O solute at the (11-21)[1-100] symmetrical tilt grain boundary in hcp Ru, most stable site, one solute atom per 0.84 nm² by r²SCAN => shortest O-Ru distance from the solute 1.92 Å, Bader charge of the O solute -0.99 e, Voronoi volume of the O solute 9.7 Å³